wurtzite CdSe, space group P6₃mc (No. 186), doped with Br at 2.78% of the Se sites (4.9×10^20 cm^-3), ordered neutral dopants, r2SCAN+rVV10 lattice parameters of the pristine host, spin-orbit coupling neglected by r2SCAN meta-GGA (remark: the same calculation in HSE06 missed its lab check) → Fermi level above the valence band edge 2.185 eV, rise of the absorption edge 1.208 eV, optical effective mass of the electrons 0.336 m_e, unscreened plasma energy 1.42 eV
wurtzite CdSe (P6₃mc) with an Br-for-Se substitution of 6.25%, 1.1×10²¹ per cm³, ordered neutral dopants, r2SCAN+rVV10 lattice parameters of the pristine host, spin-orbit coupling neglected by TASK on r2SCAN geometries (remark: the same calculation in HSE06 missed its lab check) → Fermi level above the valence band edge 3.294 eV, rise of the absorption edge 1.263 eV, optical effective mass of the electrons 0.481 m_e, unscreened plasma energy 1.78 eV
BP:Si (F-43m, [Si] = 2.7×10²¹ cm⁻³, 6.25% of the B sublattice), periodically repeated neutral dopants, lattice constants fixed at the undoped r2SCAN values, no SOC by LAK on r2SCAN geometries (remark: the same calculation in HSE06 missed its lab check; the Fermi level is uncertain) → Fermi level above the valence band edge 2.101 eV
GaAlAs2 (space group P-4m2) in which Se replaces 3.12% of the As atoms (6.8×10²⁰ cm⁻³), chemically ordered alloy, periodic neutral impurities, r2SCAN lattice of the undoped host, spin-orbit coupling neglected by TASK on r2SCAN geometries (remark: the same calculation in HSE06 missed its lab check; the sampled k-points may miss some valleys) → Fermi level above the valence band edge 2.456 eV, optical effective mass of the electrons 0.341 m_e, unscreened plasma energy 1.66 eV
In-site-doped In2O3 (Ia-3) with [Ce]/([Ce] + [In]) = 3.12% (9.5×10²⁰ cm⁻³), ordered array of neutral impurities, 6 nearest-neighbor O, pure host's r2SCAN lattice, local symmetry 2, spin-orbit coupling neglected by TASK on r2SCAN geometries (remark: the same calculation in HSE06 missed its lab check; another form is close in energy, and other methods may prefer it; dopant states pin the Fermi level, so the carrier count is an estimate) → Fermi level above the valence band edge 3.376 eV, rise of the absorption edge 0.711 eV, optical effective mass of the electrons 0.340 m_e, unscreened plasma energy 1.15 eV
wurtzite CdSe (P6₃mc) with an I-for-Se substitution of 6.25%, 1.1×10²¹ per cm³, ordered neutral dopants, r2SCAN+rVV10 lattice parameters of the pristine host, spin-orbit coupling neglected by HSE06 on r2SCAN geometries (remark: this method missed its lab check) → Fermi level above the valence band edge 3.023 eV, rise of the absorption edge 1.529 eV, optical effective mass of the electrons 0.438 m_e, unscreened plasma energy 1.86 eV
InN (P63mc) with C on 2.78% of the In sites (8.9×10²⁰ cm⁻³), periodic array of neutral dopants, at the undoped r2SCAN lattice, site symmetry m, no spin-orbit coupling by HSE06 on r2SCAN geometries (remark: this method missed its lab check) → Fermi level above the valence band edge 2.015 eV, rise of the absorption edge 1.525 eV, optical effective mass of the electrons 0.427 m_e, unscreened plasma energy 1.70 eV